First-principles data

orthorhombic BaLiSbS3 (space group Pbam, No. 55) was studied in r²SCAN+rVV10, where its computed direct gap Eg^dir equals 2.27 eV and its computed band gap in the presence of spin-orbit coupling equals 2.18 eV.
monoclinic Y2TmTl3S6 (space group C2/m, No. 12) was studied in HSE06 (remark: 4f levels left out), where its computed direct gap Eg^dir equals 2.58 eV, its computed band gap in the presence of spin-orbit coupling equals 1.87 eV and its computed minimum vertical band gap in the presence of SOC equals 2.36 eV.